A 2D form of TeMoO<sub>6</sub> was studied in DFT-PBE, where its mean nearest-neighbor separation equals 1.844 Å, its vertical distance between the top and bottom atoms equals 6.889 Å, its a-axis lattice constant equals 3.726 Å, its unit-cell edge length b equals 3.763 Å and its mean bond length between the Te site and its 5 nearest neighbours equals 1.954 Å.
Within DFT-PBEsol, PbY2ZrO6 (I-42m) (on the lattice of PbSc2ZrO6) is found to have a mean nearest-neighbor separation of 2.102 Å and a mean bond length between the Y site and its 6 nearest neighbours of 2.096 Å.
MgCu2 (P6/mmm) (on the lattice of LaCu2) was studied in DFT-r2SCAN, where its mean nearest-neighbor separation equals 2.705 Å and its mean bond length between the Mg site and its 12 nearest neighbours equals 3.145 Å.
Within DFT (LDA), chalcopyrite AlAgTe<sub>2</sub> (under uniaxial strain of +3% in the [100] direction, other dimensions fixed) is found to have a mean nearest-neighbor separation of 2.661 Å, a shortest bond length from Ag to its first coordination sphere of 2.741 Å and a longest Ag bond length in the first coordination shell of 2.743 Å.
Zn<sub>2</sub>HgCdS<sub>4</sub> (Cm) ((010) biaxial strain, ε<sub>∥</sub> = -3.6%, ε<sub>⊥</sub> = 0) was studied in DFT-r2SCAN, where its mean nearest-neighbor separation equals 2.327 Å, its shortest bond length from Hg to its first coordination sphere equals 2.449 Å and its longest Hg bond length in the first coordination shell equals 2.497 Å.
NbTaC<sub>2</sub> (P-6) ((0001) biaxial strain, ε<sub>∥</sub> = +2.4%, ε<sub>⊥</sub> = 0) was studied in DFT-PBEsol, where its mean nearest-neighbor separation equals 2.176 Å, its shortest bond length from C to its first coordination sphere equals 2.151 Å and its longest C bond length in the first coordination shell equals 2.240 Å.
Within DFT-PBEsol, PtMn<sub>3</sub>F<sub>8</sub> (P-42m) (same cell size and shape as Mn<sub>3</sub>NiF<sub>8</sub>) is found to have a mean nearest-neighbor separation of 2.215 Å and a mean bond length between the Pt site and its 4 nearest neighbours of 2.301 Å.
A sheet of MoSe2 was studied in DFT-PBE, where its mean nearest-neighbor separation equals 2.543 Å, its vertical distance between the top and bottom atoms equals 3.342 Å, its a-axis lattice constant equals 3.321 Å and its mean bond length between the Mo site and its 6 nearest neighbours equals 2.543 Å.
TiLaAsO<sub>6</sub> (P312) (same cell size and shape as LaTiSbO<sub>6</sub>) was studied in DFT-PBE, where its mean nearest-neighbor separation equals 1.984 Å and its mean bond length between the As site and its 6 nearest neighbours equals 1.901 Å.
Within PBE+D3(BJ), ZnGeN<sub>2</sub> (P-6m2) (same cell size and shape as ZnSiN<sub>2</sub>) is found to have a mean nearest-neighbor separation of 1.813 Å and a mean bond length between the Ge site and its 3 nearest neighbours of 1.813 Å.
SnZrPb<sub>2</sub>O<sub>6</sub> (Amm2) ((001) biaxial strain, ε<sub>∥</sub> = +2%, ε<sub>⊥</sub> = 0) was studied in DFT-PBEsol, where its mean nearest-neighbor separation equals 2.155 Å, its shortest bond length from Sn to its first coordination sphere equals 2.009 Å and its longest Sn bond length in the first coordination shell equals 2.121 Å.
Within DFT-PBE, AlSn<sub>2</sub> (I4/mmm) (same cell size and shape as In<sub>2</sub>Al) is found to have a mean nearest-neighbor separation of 3.094 Å and a mean bond length between the Sn site and its 12 nearest neighbours of 3.291 Å.
GeTiCSn (Pmm2) (same cell size and shape as GePbCSn) was studied in DFT-PBE, where its mean nearest-neighbor separation equals 2.397 Å and its mean bond length between the Ti site and its 2 nearest neighbours equals 2.215 Å.
Within DFT-PBE, a sheet of Sb2SeTe2 (+4.8% biaxial strain in its plane) is found to have a mean nearest-neighbor separation of 3.058 Å, a vertical distance between the top and bottom atoms of 6.758 Å, a shortest bond length from Se to its first coordination sphere of 3.085 Å and a longest Se bond length in the first coordination shell of 3.085 Å.
Within DFT-PBEsol, PdNi3Pt2Si2 (Pm) (on the lattice of PdNi3Ge2Si2) is found to have a mean nearest-neighbor separation of 2.338 Å and a mean distance between the Pt site and its first-shell neighbors of 2.605 Å.
Within DFT-PBEsol, CoPt2NiSi4 (Pm) (+2% uniaxial strain along [001], other dimensions held) is found to have a mean nearest-neighbor separation of 2.320 Å, a shortest bond length from Pt to its first coordination sphere of 2.373 Å and a longest Pt bond length in the first coordination shell of 2.855 Å.
Within DFT-r2SCAN, GeO<sub>2</sub> (P6<sub>2</sub>22) (same cell size and shape as TiO<sub>2</sub>) is found to have a mean nearest-neighbor separation of 1.802 Å and a mean bond length between the Ge site and its 4 nearest neighbours of 1.802 Å.
Within DFT-PBE, AuPd (R-3m) (under uniaxial strain of +2.4% in the [1-100] direction, other dimensions fixed) is found to have a mean nearest-neighbor separation of 2.868 Å, a shortest bond length from Pd to its first coordination sphere of 2.868 Å and a longest Pd bond length in the first coordination shell of 2.933 Å.
Within DFT-PBEsol, TiHf<sub>2</sub>SiO<sub>8</sub> (I-4m2) (+3.6% [110]/[001] shear strain) is found to have a mean nearest-neighbor separation of 1.777 Å, a shortest bond length from Hf to its first coordination sphere of 2.062 Å and a longest Hf bond length in the first coordination shell of 2.353 Å.
Within DFT-PBEsol, TaCu<sub>3</sub>As<sub>2</sub>I<sub>2</sub> (Cmm2) ((010) biaxial strain, ε<sub>∥</sub> = +1.5%, ε<sub>⊥</sub> = 0) is found to have a mean nearest-neighbor separation of 2.463 Å and a shortest bond length from Cu to its first coordination sphere of 2.390 Å.
Mo<sub>6</sub>O (P-31m) (same cell size and shape as Ti<sub>6</sub>O) was studied in DFT-PBEsol, where its mean nearest-neighbor separation equals 2.145 Å and its mean distance between the Mo site and its first-shell neighbors equals 2.145 Å.
Within DFT-PBE, Co (Fm-3m) ((110) biaxial strain, ε<sub>∥</sub> = +1%, ε<sub>⊥</sub> = 0) is found to have a mean nearest-neighbor separation of 2.485 Å, a shortest bond length from Co to its first coordination sphere of 2.485 Å and a longest Co bond length in the first coordination shell of 2.510 Å.
Cr<sub>2</sub>AgK<sub>3</sub>O<sub>8</sub> (P-3m1) (+1.12% [0001]/[1-100] shear strain) was studied in DFT-PBE, where its mean nearest-neighbor separation equals 1.943 Å, its shortest bond length from Ag to its first coordination sphere equals 2.405 Å and its longest Ag bond length in the first coordination shell equals 2.435 Å.
Within DFT-PBEsol, SnCs<sub>2</sub>Br<sub>4</sub>Cl<sub>2</sub> (I4/mmm) (same cell size and shape as Rb<sub>2</sub>SnBr<sub>4</sub>Cl<sub>2</sub>) is found to have a mean nearest-neighbor separation of 2.800 Å and a mean bond length between the Cs site and its 12 nearest neighbours of 3.703 Å.
Zn<sub>5</sub>MgSTe<sub>5</sub> (P3m1) (same cell size and shape as CdZn<sub>5</sub>STe<sub>5</sub>) was studied in DFT-r2SCAN, where its mean nearest-neighbor separation equals 2.590 Å and its mean bond length between the Mg site and its 4 nearest neighbours equals 2.743 Å.
Within DFT-PBEsol, NiFeMn<sub>2</sub> (P4/mmm) ((100) biaxial strain, ε<sub>∥</sub> = +1.5%, ε<sub>⊥</sub> = 0) (remark: doubtful) is found to have a mean nearest-neighbor separation of 2.439 Å, a shortest bond length from Mn to its first coordination sphere of 2.439 Å and a longest Mn bond length in the first coordination shell of 2.484 Å.
PbCdSc<sub>4</sub> (P-6m2) (under uniaxial strain of +3% in the [1-100] direction, other dimensions fixed) was studied in DFT-PBEsol, where its mean nearest-neighbor separation equals 2.975 Å, its shortest bond length from Pb to its first coordination sphere equals 2.927 Å and its longest Pb bond length in the first coordination shell equals 3.389 Å.
CdRbGeAs<sub>2</sub> (P-1) (under uniaxial strain of -3.6% in the [100] direction, other dimensions fixed) was studied in DFT-PBE, where its mean nearest-neighbor separation equals 2.711 Å, its shortest bond length from Cd to its first coordination sphere equals 2.669 Å and its longest Cd bond length in the first coordination shell equals 3.224 Å.
Within DFT (LDA), EuCuP (P63/mmc) (on the lattice of BaCuP) is found to have a mean nearest-neighbor separation of 2.670 Å and a mean bond length between the Eu site and its 12 nearest neighbours of 3.288 Å.
AgTi<sub>2</sub> (I4/mmm) (under uniaxial strain of +3% in the [110] direction, other dimensions fixed) was studied in DFT (LDA), where its mean nearest-neighbor separation equals 2.778 Å, its shortest bond length from Ti to its first coordination sphere equals 2.737 Å and its longest Ti bond length in the first coordination shell equals 2.903 Å.
Within DFT-PBE, AlFe<sub>2</sub>HfSb (P4mm) (same cell size and shape as HfFe<sub>2</sub>InSb) is found to have a mean nearest-neighbor separation of 2.686 Å and a mean bond length between the Al site and its 9 nearest neighbours of 2.778 Å.
Within DFT-PBE, Ru<sub>3</sub>LaSi<sub>2</sub> (P6/mmm) (under uniaxial strain of +3% in the [0001] direction, other dimensions fixed) is found to have a mean nearest-neighbor separation of 2.615 Å, a shortest bond length from Si to its first coordination sphere of 2.481 Å and a longest Si bond length in the first coordination shell of 2.481 Å.